Formula; Space group; Case; experiment; Theory; Remark; Result
NiMoCl6; R-3; -; -; PBEsol; -; "N(E) within ~0.2 eV of EF 0.446 states/eV per atom; VRH shear modulus G 28.82 GPa; Hill-averaged Young's modulus 69.19 GPa; c11 66.85 GPa; c12 12.32 GPa; c13 25.96 GPa"
B3 In4 N6 P1; R3m; -; -; r2SCAN; -; volume 12.3 Å^3/atom
Ga1 Se4 V1; P1; -; -; HSE06; -; maximum local spin moment 1.800 μ_B
B4 V3; Immm; +1.5% shear strain between [001] and [010]; -; PET-MAD-S 1.6 (machine-learned potential); -; "E(ε) − E(0) 1.290 meV/atom; shear stress 3.355 GPa"
Pb1 Sn3; I-42d; -; -; HSE12+SOC; -; theoretical band gap 0.00 eV
Cu1 O3 V1; Im-3; -3% biaxial strain in the (001) plane, other dimensions held; -; r2SCAN; -; "N(E) within ~0.4 eV of EF 0.432 states/eV per atom; direction-averaged in-plane stress σip (positive for tension) -20.96 GPa"
As2 Te1; P-3m1; -; -; SCAN+rVV10; -; formation energy from the elements 0.04 eV per atom
B1 Ga2 Hf6; P4/mmm; -; -; MS2; doubtful: it includes the strain energy of another functional's geometry; formation energy from the elements -0.29 eV per atom
Ce1 Co1 Si1; P4/nmm; -; -; PBEsol; -; "spin polarisation near the Fermi level 76.30 %; maximum local spin moment 0.611 μ_B"
Mo3 S8 V1; P-6m2; at 4.5 GPa; -; r2SCAN+rVV10; -; theoretical band gap 0.00 eV
Co3 Ni4 Ru1 Si4; P-1; -; -; r2SCAN+SOC; -; N(E) within ~0.4 eV of EF 0.762 states/eV per atom
elemental silicon; -; -; refractive index = 3.49 (at 1350 nm); LC-ωPBE; -; "strong-absorption onset (α = 10 μm⁻¹) 7.987 eV; optical reflectance for 589 nm light 18.29 %; refractive index at a wavelength of 589 nm 2.494; imaginary refractive index (589 nm) 0.000; refractive index at a wavelength of 193 nm 3.174; imaginary refractive index (193 nm) 0.000"
Gd2 S2 Te1; I4/mmm; -; -; PBEsol; -; formation energy from the elements -1.68 eV per atom
Co2 Ni1 W1; P4/mmm; -; -; r2SCAN; -; volume 11.4 Å^3/atom
Y2Zr2O7; C2/m; -; Y2Zr2O7 (Fm-3m): formation enthalpy = -985.18 kcal/mol, or -3.8838 eV/atom (298 K); optPBE-vdW; doubtful: it includes the strain energy of another functional's geometry; formation energy from the elements -3.69 eV per atom
Au1 Cu2 Ga1 S4; P1; -; -; PBEsol+DMFT; -; "maximum long-time d-shell magnetic moment in the paramagnetic phase 0.018 μ_B; largest instantaneous d-shell magnetic moment 0.429 μ_B; mass enhancement factor 1.006"
Al1 Ga2 N2 P1; Imm2; -; -; GAM; doubtful; "mean clamped-ion dielectric constant 7.094; static refractive index n(0) averaged over directions 2.663"
Cu4 K1 S3; P4/mmm; -1% biaxial strain in the (001) plane; -; HSE06; -; "N(E) within ~0.2 eV of EF 0.335 states/eV per atom; E(ε) − E(0) 0.905 meV/atom; direction-averaged in-plane stress σip (positive for tension) -0.905 GPa"
Cs3K3H4F2; C2; -; -; r2SCAN; -; formation energy from the elements -1.12 eV per atom
F2 H2 O1 V2; C2/c; +3.6% shear strain between [010] and [001]; -; optB88-vdW; -; net magnetic moment μ 0.57 μB/atom
Ga2 In2 Se3 Te3; Cm; -; -; rev-vdW-DF2; -; volume 29.1 Å^3/atom
Au1 Sb1 Sn1; P3m1; -; -; PET-OMAD-S (machine-learned potential); -; lowest zone-centre optic mode frequency (negative when imaginary) 93.46 cm^-1
KYIn2Cl6; R3; R3 order with 70% unlike pairs; -; PET-MAD-S 1.6 (machine-learned potential); doubtful: it relaxed to a cell whose proportions differ from the given one's by over 8%; formation energy from the elements -1.91 eV per atom
Cu2 In3 Si2; C2/m; -; -; r2SCAN; -; theoretical band gap 0.00 eV